Calculated properties

Si0.75Ge0.25/Si0.59375Ge0.40625 interface grown on Si0.90625Sn0.09375(001); HSE06 + spin-orbit coupling; conduction band discontinuity ΔEc (positive if higher in Si0.59375Ge0.40625) 0.147 eV; valence band discontinuity ΔEv (positive if higher in Si0.75Ge0.25) -0.088 eV; calculated bandgap of Si0.75Ge0.25 0.887 eV; calculated bandgap of Si0.59375Ge0.40625 0.945 eV